First-principles data

transition-state theory on PBEsol with r²SCAN+rVV10's prefactor gives a single adsorbed Al atom on Al(111) surface-alloyed with Ga to 25% of the top layer (remark: not checked against measurements; the added element's arrangement is assumed; only a scale, as the barrier is under 3 kT) a hop frequency per pathway in the easiest direction at 25 °C of 3.5e+11 s⁻¹, a hop frequency per pathway in the easiest direction at 100 °C of 5.4e+11 s⁻¹, a hop frequency per pathway in the easiest direction at 250 °C of 8.8e+11 s⁻¹ and a hop frequency per pathway in the easiest direction at 400 °C of 1.2e+12 s⁻¹.